DFT results

- α-quartz silicon dioxide, C_Si-Hf_Si, defect charge +1, C1 point symmetry: RPBE at r²SCAN's lattice average C–O bond length over 2 bonds to the defect C 1.281 angstrom
- c-indium(III) oxide, Al_In-C_O, defect charge +2, C1 point symmetry: HSE06 at r²SCAN's lattice (remark: the structure may be metastable in r2SCAN) average C–O bond length over 2 bonds to the defect C 1.276 angstrom, average Al–O bond length over 3 bonds to the defect Al 1.780 angstrom
- monoclinic zirconium dioxide [P2_1/c, #14], C_O-Mg_Zr, C1-symmetric defect at the 3-fold O site, q = +2: PBEsol at r²SCAN's lattice average C–O bond length over 2 bonds to the defect C 1.325 angstrom